Simulation summary

We ran r2SCAN meta-GGA on an O atom (neighbours Ga at 1.82 Å (which has 4 O), Zn at 1.86 Å (4 O), Zn at 1.99 Å (3 O); 2.78 Å from the defect) at interstitial H (charge -1; as H on metal; nearest metals Zn at 1.7 Å, Zn at 1.7 Å, Ga at 3.3 Å, Zn at 3.5 Å and In at 3.7 Å) in low-density a-InGaZnO4 model with ρ = 5.53 g·cm⁻³ (remark: not checked against measurements; a learned potential made the glass; usually not the lowest form at this charge; without the cell's charged background, about 0.2 eV higher per unit of positive charge; with the core hole its sign may differ) and found that its initial-state O 1s binding-energy shift (relative to its element's mean in the defect-free film) is -0.26 eV and its initial-state O 1s binding-energy shift (relative to the same atom without the defect) is -0.61 eV.